Computed values

r2SCAN meta-GGA predicts that the point defect Vac_V (q = 0) in MAX-phase GaV₂C (V-rich growth conditions) has a ΔEf of 3.35 eV.
r2SCAN meta-GGA gives an antiperovskite Ca₃GeN(210) slab (top layer Ca₂N, then CaGe and, on the other side, top layer CaGe, then Ca₂N) an average surface energy of the two slab faces of 0.99 J/m2 and a mean tensile surface stress averaged over in-plane directions of 0.6 N/m.
r2SCAN+U gives the (112) surface of CaFe2(P2O7)2 in P-1 (ending in O over O and O) an ESS − EV (filled surface states) of 1.15 eV, an unoccupied surface-state depth (Ec − Ess) of 0.28 eV and a mean in-plane tensile surface stress of 1.8 N/m.
r2SCAN meta-GGA predicts that a Mg₂SeS(101̄0) slab in No. 156 (top layer MgS, then MgSe, from the bulk band edges) has an ionization energy of 6.28 eV.
HSE06 hybrid DFT gives the point defect Seᵢ in spinel MgEr₂Se₄ (remark: 4f levels left out) a trap level Et − Ev (2+/+) of 0.03 eV, a trap depth Ec − Et (2+/+) of 2.16 eV, a trap level Et − Ev (+/0) of 0.35 eV and a trap depth Ec − Et (+/0) of 1.83 eV.
r2SCAN+rVV10 predicts that the (100) surface of TeF4 in P212121 (ending in F over F (out of TeF), F, Te (out of TeF), F and F, from the bulk band edges) has an electron affinity (EA) of 4.24 eV.
r2SCAN+rVV10 with HSE06 band edges predicts that the point defect Hᵢ in rocksalt BaTe in No. 225 has a trap level Et − Ev (+/−) of 1.22 eV and a trap depth Ec − Et (+/−) of 1.09 eV.
r2SCAN with HSE06 band edges gives the point defect Mn_Ga in Ga₄Y₂Sr₆O₁₅ in No. 5 (crystallographic site 4c, frac. coords. [0.01, 0.51, 0.23]) (remark: further charges may be stable) an unpaired-electron count n_unp at a net charge of +2 of 2, an unpaired-electron count n_unp at a net charge of +1 of 3, an unpaired-electron count n_unp at a net charge of 0 of 4, an unpaired-electron count n_unp at a net charge of -1 of 5, an unpaired-electron count n_unp at a net charge of -3 of 5 and an unpaired-electron count n_unp at a net charge of -4 of 4.
r2SCAN+rVV10 gives a C₁₀H₁₈N₂O₇(010) slab in No. 7 (top layer half a plane of H, then HO (out of CHO), H (out of CH), CH, CH (out of CH₂), C (out of CH₃), H, O, C (out of CON), ON (out of CON), 3 H (out of CH₃), H (out of CH₂), C (out of CH), C (out of CHO), H, half a plane of H and H, from the bulk band edges) an ionization energy of 6.73 eV.
r2SCAN+rVV10 with HSE06 band edges predicts that the point defect La_Ca in anti-Ruddlesden–Popper Bi₂Ca₄O (lattice site 4e (0, 0, 0.16), growth environment where the defect forms most readily) has a charge-state +1 formation energy (EF at the VB maximum) of -0.81 eV and a charge-state 0 formation energy (EF at the VB maximum) of 0.61 eV.
HSE06 hybrid DFT predicts that Al on Ga's site next to interstitial F in wurtzite GaN in P63mc (remark: Al_Ga–F_i can rearrange into a lower defect; F_i can rearrange into a lower defect) has an association energy (isolated defects minus complex) for Al_Ga (q = 0) + Fᵢ (q = +1) -> (Al_Ga–Fᵢ) (q = +1) of 0.30 eV and an association energy (isolated defects minus complex) for Al_Ga (q = 0) + Fᵢ (q = -1) -> (Al_Ga–Fᵢ) (q = -1) of 0.34 eV.
r2SCAN with HSE06 band edges gives the point defect Nb_W in W₂Li₂O₇ in No. 2 (Wyckoff site 2i, x = 0.19, y = 0.95, z = 0.84) a trap level Et − Ev (2+/+) of 0.79 eV, a trap depth Ec − Et (2+/+) of 4.32 eV, a trap level Et − Ev (0/−) of 1.64 eV and a trap depth Ec − Et (0/−) of 3.48 eV.
r2SCAN+rVV10 with HSE06 band edges predicts that the point defect Zr_Sc in Sc₂TeSe₂ in No. 71 has an unpaired-electron count n_unp at a net charge of +1 of 0.00 and an unpaired-electron count n_unp at a net charge of 0 of 1.
PBE0 predicts that the B_Si–F_O complex in alpha-quartz SiO₂ in No. 154 (remark: B_Si–F_O(-2) has rearranged away from the named sites) has a trap level Et − Ev (0/2−) of 7.64 eV.
r2SCAN meta-GGA gives a ThO₂(110) slab in No. 225 (top layer ThO₂, then ThO₂) an E_surf of 1.39 J/m2.
r2SCAN meta-GGA gives a dilute As solute in Ti3P-type Nb3Si in P42/n (remark: it replaces Si; with a chemical potential of -1.97 eV for the replaced atom) an enthalpy of dissolution of the solute from its elemental form of -2.20 eV.